{"formula": "CoPtNi2(100)", "sg": "No. 139", "case": "thickness t = 3.6 Å", "xc": "DFT-PBEsol", "D(E) averaged from about 0.2 eV below to about 0.2 eV above E_F [states/eV per atom]": 1.493, "spin polarisation near the Fermi level [%]": -69.01, "largest atomic spin magnetic moment [μB]": 2.028}
{"formula": "Ti3MoIr2", "sg": "Cmmm", "case": "(100) surface, 10.9 Å film", "xc": "DFT-PBEsol", "D(E) averaged from about 0.2 eV below to about 0.2 eV above E_F [states/eV per atom]": 0.736}